Computed values

formula	symmetry	method	result
AgBaBr₅Tl₂	Cmc2₁	r²SCAN+rVV10	formation energy per atom -1.34 eV per atom
Ca5Sn2Sb	I4/mcm	r²SCAN	formation energy per atom -0.90 eV per atom
Br₈CdMg₃	R3̄m	r²SCAN+rVV10	Bader partial charge averaged over Mg sites 1.71 e; Bader partial charge averaged over Cd sites 1.08 e; Bader partial charge averaged over Br sites -0.78 e
BaPt2Bi2	P21/m	r²SCAN+rVV10	Bader partial charge averaged over Ba sites 1.31 e; Bader partial charge averaged over Pt sites -0.97 e; Bader partial charge averaged over Bi sites 0.32 e